Computed values

DFT-HSE06 gives Zr substituting for Ta in TaVW4Mo2 (P-4m2) (1 in 4) a density of states within about 0.4 eV of the Fermi level of 0.380 states/eV per atom. DFT-HSE06 predicts that substitutional sulfur on the phosphorus site in YRu4P12 (Im-3) (1 in 24) has a density of states within about 0.4 eV of the Fermi level of 0.113 states/eV per atom.